Sb4/4H-SiC(0001):H (one H on each top-layer Si), energetically preferred flat adsorption geometry by r2SCAN+rVV10 → shortest Sb-Sb distance within the cluster 2.77 Å, shortest distance to a surface H atom 3.06 Å, net Bader charge on the cluster 0.05 e, net Hirshfeld spin moment on the cluster 0.0 μB, adhesion energy against the free cluster frozen in this shape (positive if bound) 0.44 eV
silylated SiO<sub>2</sub> (α-cristobalite, (101) face) with 2.4 –OSi(CH₃)₃ and 2.4 residual OH per nm², Cl atom (bonded to Si; accepting an H bond from O; one of 2 alike) of intact adsorbed SiCl2, θ = 0.61 nm⁻² by r2SCAN ΔSCF on r2SCAN+rVV10 geometries (remark: its lab check passed, but had no case like this; one of several forms of this termination; at best metastable, as a reacted form is lower) → core-level Cl 2p3/2 binding energy (from the vacuum level of the adsorbate-free surface, calibrated to one measured line) 203.87 eV
a-In–Ga–Zn–O with cation ratio In:Ga:Zn = 2:3:1, O atom (bonded to 1 In, 1 Ga and 1 Zn; to 2 In, 1 Ga and 1 Zn without the defect; 3.61 Å from the defect) at interstitial H (charge -1; as a hydroxyl; nearest metals In at 2.6 Å, Ga at 2.8 Å, In at 2.9 Å, Ga at 3.0 Å and In at 3.1 Å) by r2SCAN (remark: such values missed their lab check; a learned potential made the glass; metals trap two of the electrons, and in HSE06 such forms are almost never as stable as charge +1; includes a lasting rearrangement of the glass) → quadrupole coupling C_Q of ¹⁷O 4.42 MHz, field-gradient asymmetry η 0.75
dissociation of adsorbed (CH<sub>3</sub>)<sub>3</sub>CNH<sub>2</sub> into adsorbed CH<sub>3</sub>C(CH<sub>2</sub>)(CH<sub>3</sub>)NH<sub>2</sub> and H on CH<sub>2</sub>CHCH<sub>2</sub>-precovered Ru(0001) (2.9 CH<sub>2</sub>CHCH<sub>2</sub> per nm²), A = 1.02 nm² by harmonic transition-state theory on optB88-vdW//rev-vdW-DF2 (remark: the same calculation in rev-vdW-DF2 missed its lab check on clean surfaces' barriers; may be too fast, as any rise to the separated fragments isn't counted) → log10 of the forward rate constant in s⁻¹ (200 °C) 4.5, log10 of the forward rate constant in s⁻¹ (300 °C) 5.8, log10 of the forward rate constant in s⁻¹ (400 °C) 6.8
missing O atom with F added, near the boundary of amorphous La<sub>2</sub>O<sub>3</sub> on amorphous SiO<sub>2</sub>, at a depth of 0.3 Å in amorphous SiO<sub>2</sub> from interface 1 by r2SCAN (remark: one site in one model; the glass itself may hold the carrier; includes a wider rearrangement of the stack; its depth differs with its charge; the same calculation in HSE06 missed its lab check) → transition level above valence band of amorphous La2O3 (+1/-1) 2.96 eV
the reaction Mo((CH3)3CN)2(N(CH3)2)2* → Mo((CH3)3CN)2(N(CH3)2)* + N(CH3)2* on Mo(110) precovered with 24.0 B per nm², 1.75 nm² cell by optB88-vdW//rev-vdW-DF2 (remark: the same calculation in rev-vdW-DF2 missed its lab check on clean surfaces' barriers; the search may have missed a lower arrangement of the layer) → activation barrier from the adsorbed reactant 0.34 eV, energy of the transition state less that on the clean surface, both relative to the gas 0.04 eV
CuCl2(001), reaction Cu(PEt3)2* + 2 Cl* → Cu vacancy + CuCl2(PEt3)2(g) at a top Cu atom (originally bonded to 4 Cl), 1.67 nm² cell by r2SCAN+rVV10 (remark: not checked against measurements; a lower magnetic state may exist; a state may be metastable; a structure isn't fully relaxed; another spin state is close in energy; includes a change of distant moments; its electronic state is in doubt) → desorption energy of the etch product 2.54 eV
amorphous In-Zn-O with In:Zn = 1:3, O atom (bonded to 4 Zn; 3.87 Å from the defect) at interstitial H (charge +1; as a hydroxyl; nearest metals Zn at 2.4 Å, Zn at 2.4 Å, Zn at 2.6 Å, In at 2.6 Å and In at 2.9 Å) by LAK on r2SCAN geometries (remark: such values missed their lab check; a learned potential made the glass; the sign means little, as η is near 1) → quadrupole coupling C_Q of ¹⁷O 2.47 MHz
reaction Hf(N(CH3)2)(NH3)(Cp)* → Hf(HN(CH3)2)(NH2)(Cp)* on Hf/N-terminated HfN(100) by RPBE//rev-vdW-DF2 (remark: this method puts whole depositions too far uphill) → reaction energy (each species adsorbed separately) -0.41 eV
anatase TiO<sub>2</sub>(001) after O-to-F exchange of 5.5 O atoms/nm² (2 F per O removed), starting from the clean surface, cell area 1.28 nm² by r2SCAN+rVV10 (remark: the starting surface has a lower form) → number of broken back bonds in the cell 0
Ge(100)-(2×1):H with one H bonded to each Ge of every dimer, band of the Ge-H stretch of GeH bonded to three Ge (one mode per cell) at the reacting site before the step Ge-H* + Hf(NEtMe)4 → Ge-NEtMe* + HfH(NEtMe)3, simulation cell of 1.3 nm² by PBEsol → harmonic wavenumber 1997 cm-1
gaseous CrI, name: chromium monoiodide by G0W0@ωB97X-D3(BJ)//ωB97X-D3(BJ) (remark: not checked against measurements) → binding energy of occupied level 7 (counted from the highest, with levels of like energy grouped) 10.0 eV, binding energy of occupied level 8 (counted from the highest, with levels of like energy grouped) 19.5 eV
Ni2Si (Pnma), randomly placed Cl atoms on Si sites, 6.2 per 100 lattice sites, or 19% of the Si sites by r2SCAN on PBEsol geometries (remark: many defects may have changed form on relaxing) → density of states at the Fermi level 0.47 states/(eV atom)
monoclinic HfO2 (P21/c), Sc on Hf's site next to Si on Hf's site, charge -2, spin 1/2, about C1 symmetry, nucleus: Hf with 7 O at 2.03 to 2.25 Å, 3.44 Å from the atom with the most spin by HSE06 (remark: the isotropic part lacks core polarization) → principal ¹⁷⁷Hf hyperfine value (smallest in size) 13.3 MHz, principal ¹⁷⁷Hf hyperfine value (middle in size) 13.7 MHz, principal ¹⁷⁷Hf hyperfine value (largest in size) 16.4 MHz
amorphous In-Ga-Zn oxide (In:Ga:Zn = 1:3:2), Zn atom (bonded to 5 O; to 4 O without the defect; 3.26 Å from the defect) at interstitial H (charge -1; as H on metal; nearest metals In at 1.8 Å, In at 2.3 Å, Ga at 2.4 Å, Ga at 2.7 Å and Ga at 3.1 Å) by HSE06 on r2SCAN geometries (remark: such values missed their lab check; a learned potential made the glass; usually not the lowest form at this charge; includes a lasting rearrangement of the glass) → quadrupole coupling C_Q of ⁶⁷Zn 36.7 MHz
gas-phase reaction Si(OCH3)3(CH2CH2CH3) + cyclo[NHSiH2NHSiH2] → Si(OCH3)2(CH2CH2CH3)(NHSiH2NHSiH2OCH3), second reactant: a molecular model of a silazane ring of two Si; surface modeled: silicon nitride by r2SCAN-D4//ωB97X-D3(BJ) (remark: not checked against measurements; a structure keeps a stray imaginary mode; a lower saddle may exist) → transition-state enthalpy at 298 K (relative to the separated reactants, singlet path, step 2 of 2) 11.5 kJ/mol
C on O's site near the interface of amorphous SiO2 on β-Ga2O3(-201), 3.2 Å into the β-Ga2O3 from interface 1 by TASK (remark: one site in one model; shallow levels aren't counted; includes a wider rearrangement of the stack; its depth differs with its charge) → stable charge with the Fermi level at the VBM of β-Ga2O3 6 e, stable charge with the Fermi level at the CBM of β-Ga2O3 -2 e
α-Al<sub>2</sub>O<sub>3</sub> (No. 167), Re incorporated on the Al sublattice, charge -1, spin 1/2, about C1 symmetry, nucleus: Al with 6 O at 1.81 to 2.00 Å, 3.28 Å from the atom with the most spin by HSE06 (remark: the isotropic part lacks core polarization) → isotropic ²⁷Al hyperfine coupling a 9.77 MHz, axial ²⁷Al hyperfine coupling b (A∥ = a + 2b) 0.79 MHz
silicon (100) surface, initially bare with p(2×2) buckled dimers, with 10.2 × 10¹⁴ I atoms/cm² adsorbed, reaction 1/2 I2(g) → I(surface), cell area 1.18 nm² by (RPA+rSE)@PBEsol//r2SCAN+rVV10 (remark: r2SCAN+rVV10 missed its lab check on metals; a rebuilt layer, which a real surface needn't reach) → mean reaction energy (from zero up to this coverage) -1.27 eV
AlN, N vacancy defect paired with Be incorporated on the Al sublattice, charge -1, spin 1/2, about Cs symmetry, nucleus: Al with 3 N at 1.90 to 1.91 Å, with the most spin by r2SCAN on HSE06 geometries → quadrupole coupling eQVzz/h of ²⁷Al -0.76 MHz, net spin on the atom (in its Voronoi cell) 0.272 electrons
amorphous Zn2SiO4, reaction Si-O + NH3 → Si-NH2 + H-O of one molecule with one Si-O bond, at one 1.63 Å bond picked as typical, with the attacked Si bonded to 4 O, and the leaving O to 1 Si and 2 Zn at angles of 124° and 129° to the bond by r2SCAN on r2SCAN+rVV10 geometries (remark: not checked against measurements; a learned potential made the glass; other bonds change too; the search is unsure in glasses with a metal; counted from a lower form of the glass) → energy of the molecule beside the bond before it reacts (relative to the free gas and the empty glass) 0.52 eV
Al(CH<sub>3</sub>)<sub>2</sub>Br on Al-terminated ZrAl<sub>3</sub>(110) with the ZrAl₃-type (D0₂₃) structure by rev-vdW-DF2 (remark: this method missed its lab check; some starts fell apart, so it may be short-lived) → adsorption energy (negative if bound) -1.52 eV, formation energy (against Al(s), HBr(g), CH4(g) and H2(g)) -1.37 eV
Rh(acac)(CO)<sub>2</sub>* → Rh(CH<sub>3</sub>C(O)CHC(CH<sub>2</sub>)O)(CO)<sub>2</sub>* + H* on Rh(111) with 7.6 preadsorbed CO per nm², 1.57 nm² cell, acac: acetylacetonate by harmonic transition-state theory on optB88-vdW//rev-vdW-DF2 (remark: the same calculation in rev-vdW-DF2 missed its lab check on clean surfaces' barriers; the barrier may be far too high, as the path may not begin at the reactant's lowest pose; may be too fast, as any rise to the separated fragments isn't counted) → log10 of the forward rate constant in s⁻¹ (200 °C) 0.7, log10 of the forward rate constant in s⁻¹ (300 °C) 2.5, log10 of the forward rate constant in s⁻¹ (400 °C) 3.8, log10 of the reaction probability per collision from the gas (300 °C, if the layer doesn't block it) 0.0
gaseous CH2SH, name: sulfanylmethyl radical by G0W0@ωB97X-D3(BJ)//ωB97X-D3(BJ) (remark: not checked against measurements) → binding energy of occupied level 1 (counted from the highest, with levels of like energy grouped) 7.7 eV, binding energy of occupied level 2 (counted from the highest, with levels of like energy grouped) 10.7 eV, binding energy of occupied level 3 (counted from the highest, with levels of like energy grouped) 12.0 eV, binding energy of occupied level 4 (counted from the highest, with levels of like energy grouped) 12.6 eV, binding energy of occupied level 5 (counted from the highest, with levels of like energy grouped) 12.8 eV, binding energy of occupied level 6 (counted from the highest, with levels of like energy grouped) 14.5 eV
InSb (F-43m) with Ge on 1.56% of the Sb sites (2.3×10²⁰ cm⁻³), periodic array of neutral dopants, at the undoped r2SCAN+rVV10 lattice, no spin-orbit coupling by r2SCAN (remark: not checked against measurements) → dopant scattering potential for holes (rms matrix element times cell volume, between states 0.42 Å⁻¹ apart and 0.18 eV from the band edge) 47 eV Å³
InP, In-on-P antisite defect, charge 0, spin 1, about C3v symmetry, nucleus: In with 3 P at 2.53 to 2.56 Å and 1 In at 2.79 Å, 2.79 Å from the atom with the most spin, mean of 3 alike by r2SCAN on HSE06 geometries (remark: the isotropic part lacks core polarization; in a test radical the isotropic part was over 25% off the all-electron value) → isotropic ¹¹⁵In hyperfine coupling a 276 MHz, axial ¹¹⁵In hyperfine coupling b (A∥ = a + 2b) 46.7 MHz
As<sub>2</sub>Se<sub>3</sub> (amorphous), reaction As-Se + NH3 → As-NH2 + H-Se of one molecule with one As-Se bond, TS structure for a 2.42 Å scissile bond chosen as representative, where the attacked arsenic has 3 Se ligands and the leaving selenium binds 2 As at 100° to the bond by r2SCAN+rVV10 (remark: a learned potential made the glass) → imaginary wavenumber with the rest of the glass held still 342 cm-1, distance from the attacked As to the leaving Se 3.65 Å, distance from the attacked As to the molecule's N 1.90 Å, distance from the molecule's N to the transferred H 1.59 Å, distance from the leaving Se to the transferred H 1.58 Å
(0001) face of β-Si<sub>3</sub>N<sub>4</sub> bearing 6.0 NH<sub>2</sub> and 6.0 NH per 100 Å², reaction N-SiH3* + N2H4 → N-SiH2(NHNH2)* + H2 (co-reactant's ligand exchange; following N-H* + SiH3(NiPr2) → N-SiH3* + HNiPr2; the grafted Si is bonded to one NH of the surface), simulation cell of area 1.50 nm² by r2SCAN+rVV10 (remark: this method missed its lab check on barriers; a higher saddle may lie on the way; the saddle covers only a later part of the step) → activation barrier (from the adsorbed state) 1.27 eV, transition-state energy (relative to the separated reactants) 0.84 eV
gas-phase reaction SiH<sub>2</sub>I<sub>2</sub> + Si(CH<sub>3</sub>)<sub>3</sub>(N(CH<sub>3</sub>)<sub>2</sub>) → SiHI<sub>2</sub>N(CH<sub>3</sub>)<sub>2</sub> + SiH(CH<sub>3</sub>)<sub>3</sub> by PBE0-D3(BJ)//ωB97X-D3(BJ) (remark: not checked against measurements) → activation enthalpy at 298 K (from separated reactants, singlet path) 77.9 kJ/mol
short-circuited WN(0001)/Pca2_1-Hf<sub>0.5</sub>Zr<sub>0.5</sub>O<sub>2</sub>(001)/WN(0001) heterostructure with each electrode terminated by its N plane, monodomain ordered-alloy ferroelectric 8 cation layers thick, NiAs-type WN constrained to its in-plane lattice, abrupt interfaces, polarization with respect to Fm-3m fluorite by LDA on r2SCAN+rVV10 geometries (remark: the same calculation in r2SCAN+rVV10 missed its lab check; the electrode is strained by up to 7.2%; the relaxation didn't fully converge; an electrode reconstructed; includes any change in the interface's bonding) → change in the electron barrier on polarization switching (pointing away from the electrode minus toward it) -1.78 eV
ZnInGaO4 (R3m), vacancy on O's site, ordered model, (1 Ga + 3 In)-coordinated O site, neutral, 1e20 defects/cm³ by HSE06 (partly with r2SCAN force constants) + T-matrix and Boltzmann transport (remark: the same calculation in r2SCAN missed its lab check; the real, disordered material conducts heat much less well; a lower structure may have been missed; this charge state may not be the stable one) → lattice thermal conductivity at 300 K (along c) 13.5 W/(m K)
amorphous Ga-Zn-O with Ga:Zn = 1:5, Ga atom (bonded to 5 O at 1.87 to 2.30 Å), non-defective cell, melt-quench realization 7 by r2SCAN with semicore states (remark: such values missed their lab check; a learned potential made the glass; the sign means little, as η is near 1) → quadrupole coupling C_Q of ⁷¹Ga -16.1 MHz